First-principles data

rev-vdW-DF2 gives the band of the Si-H stretch of SiH bonded to three Si (2 modes per cell) at the reacting site before the step Si-H* + HfCp(NMe2)3 → Si-Hf(C5H5)(NMe2)2* + HNMe2 on Si(100)-(2×1), with one H on each dimer atom (1.2 nm² cell) a ⟨d⟩ of the stretching bonds of 1.505 angstrom. r2SCAN predicts that the intrinsic stacking fault on (111) in Al in No. 225 (under 3% tensile strain along the plane's normal, counting the work against that constant stress) (remark: not checked against measurements) has a fault energy per unit area of 136 mJ/m². r²SCAN+rVV10 gives a surface Al atom (bonded to 6 Ni and 2 Al, and to Cl of the adsorbate; 0.2 Å above the adsorbate-free surface's top heavy atom; one of 2 alike) beside intact adsorbed MoO2Cl2 on clean NiAl(110) (coverage 1.08 per nm²) a length of the shortest aluminum–nickel bond of 2.47 angstrom, a max. Al-Ni bond distance of 2.68 angstrom, a smallest bonded Al–Al distance of 2.87 angstrom, an upper end of the Al–Al bond-length range of 2.92 angstrom and a length of the Al-Cl bond to the adsorbed species of 2.34 angstrom. harmonic transition-state theory on r²SCAN+rVV10//rev-vdW-DF2 gives the reaction Si2H6* → 2 SiH3* on Si-terminated CoSi2(111) precovered with 3.6 CO per nm² (1.12 nm² cell) (remark: the same calculation in rev-vdW-DF2 missed its lab check on clean surfaces' barriers) a lg(k_fwd/s⁻¹) at 200 °C of -1.3, a lg(k_fwd/s⁻¹) at 300 °C of 0.9, a lg(k_fwd/s⁻¹) at 400 °C of 2.5, a log10(k_rev/s⁻¹) at 300 °C, per site at unit coverages of -7.9 and a log10 of the probability of reaction per impinging gas molecule at 300 °C, provided the layer does not block it of -11.2. r2SCAN predicts that a Zn atom (with a share of the trapped electrons; neighbours O at 1.92, 1.95 and 2.41 Å; nearest metal Ga at 2.57 Å; 1.67 Å from the defect) at an O vacancy (charge 0; the missing O was bonded to 1 In, 2 Ga and 1 Zn; nearest metals Zn at 1.7 Å, Ga at 1.8 Å, Ga at 1.9 Å, In at 2.5 Å and Zn at 3.7 Å) in low-density amorphous InGaZnO4 (5.24 g/cm³) (remark: such values missed their lab check; a learned potential made the glass) has a ⁶⁷Zn NMR quadrupolar coupling parameter C_Q of 37.2 MHz and an electric-field-gradient (EFG) asymmetry η of 0.24. optB88-vdW//rev-vdW-DF2 gives adsorbed Ta(C2H5)Br4 on Al-terminated Al3Ta(110) (remark: the same calculation in rev-vdW-DF2 missed its lab check) a formation energy referenced to solid Ta and gas-phase HBr, CH4 and H2 of -4.05 eV. PBEsol predicts that perovskite SrTiO3 with 4 Ca for Sr in 8 formula units (one quasi-random cell, (001) film at +1% biaxial strain, space group Pm, pseudocubic axes a ≤ b, single domain at 0 K and fixed strain) (remark: the same calculation in r2SCAN+rVV10 missed its lab check; the perovskite cell's tilts and polarity may come from its cation order; for one orientation of the dopants; the cell is polar, so this may be a frozen ferroelectric's response; omits the quantum motion that keeps real SrTiO3 non-polar) has a large-signal εr (E ⊥ film plane, ±1 MV/cm) of 93.9, an out-of-plane polarization change ΔP⊥ under an applied field of 1 MV/cm of 8.23 μC/cm2 and an electrostatic energy density stored at 1 MV/cm along the film normal of 4.09 J/cm³. r2SCAN predicts that the Al-Al pair (Al on Rh's site) in Rh in No. 225 (108-site supercell, 2.82 Å apart, on lattice sites 2.69 Å apart, sharing 4 host neighbours) has a relaxation volume change ΔV_rel on pairing of 0.1 Å^3, a max. displacement of a matrix atom of 0.04 angstrom, an Al Bader charge of 2.04 e, a minimum Al-Rh distance of 2.63 angstrom and an off-centre shift of aluminum relative to its lattice site of 0.06 angstrom. r²SCAN+rVV10 predicts that the ligand transfer F* + HCl → Cl* + HF, which hands Cl to a top Zr atom (originally bonded to 6 F) on β-ZrF4(100) (1.54 nm² cell) (remark: not checked against measurements) has an E_ads of the reactant prior to reaction (more negative = stronger binding) of -0.66 eV, a reaction energy at infinite separation of both reactants and products of 0.25 eV, a ΔE_rxn (separated reactants → adsorbed products, before desorption) of -0.29 eV and a desorption energy of the volatile product of 0.54 eV. rev-vdW-DF2 gives MoO2(acac)2 adsorbed on Mo(110) precovered with 4.6 H per nm² (1.75 nm² cell, acac: acetylacetonate) (remark: an adsorbed state may be short-lived) a Bader net charge Q_ads of -2.43 e, an adsorption-induced work function change of -0.84 eV and a highest harmonic wavenumber of the adsorbate of 3115 cm-1. CCSD(T)//ωB97X-D3(BJ) gives dissociative electron attachment to gas-phase HCOCl yielding Cl⁻ and HCO (remark: not checked against measurements) a thermodynamic threshold (T = 0 K) of -0.04 eV. r²SCAN+rVV10 gives the reaction S(g) → S(surface) on S-covered Cu(111) at a coverage of 18.2 S atoms/nm², starting from the clean surface (0.66 nm² cell) (remark: this method missed its lab check; a rebuilt layer, which a real surface needn't reach) an average ΔE of reaction over the coverage range from zero to the present coverage of -3.93 eV. r²SCAN+rVV10 predicts that a polar o-phase (Pca21) HfO2 (010) film with 6 layers of metal ions and vacuum on both sides (polar axis c, with 2 NH3 taken up on each face per 26 Å² cell) (remark: not checked against measurements) has a polar displacement ratio u_mid/u_bulk (mid-film component along u_bulk) of 108 %, an absolute in-plane polar displacement of the cations with respect to the anions at mid-film of 0.312 angstrom and a magnitude of the relative cation–anion displacement along the surface normal in the middle of the slab of 0.000 angstrom. HSE06 on r²SCAN+rVV10 geometries predicts that polar o-HfO2 co-doped on the cation sublattice with Al (12.5%) and Ta (12.5%) (stress-free, one quasi-random Hf24Al4Ta4O64 cell, lowest unconstrained path found for polarization reversal in 32 formula units) has a calculated energy band gap (at the transition state) of 5.6 eV. r²SCAN on HSE06 geometries predicts that Cl on C's site next to interstitial H in 4H-SiC in P63mc (4H polytype, charge +1, spin 1/2, on the quasi-cubic site of C, about C1 symmetry, nucleus: Si with 4 C at 1.88 to 1.89 Å, 4.88 Å from the atom with the most spin) (remark: the isotropic part lacks core polarization) has a ²⁹Si a_iso of -35.0 MHz and a b(²⁹Si) (A∥ = a + 2b) of -1.26 MHz. LC-ωPBE-D3(BJ)/SMD//B3LYP-D4 predicts that the aqueous cleavage of the Si-C bond of Si(OH)3-CH2Cl (a cluster model of a low-k film, as made or after a plasma) by acid hydrolysis with H3O⁺ (3 further explicit waters, etchant at 1 mol/L, direct path with no adduct) (remark: this method missed its lab check; probably too high, as the hydronium must stay beside the bond) has a Gibbs free energy barrier at 25 °C (largest rise from the reactants or any preceding minimum) of 201.0 kJ mol⁻¹ and a lg(k/s⁻¹) per bond from Eyring theory at 25 °C and c(etchant) = 1 mol/L of -22.4.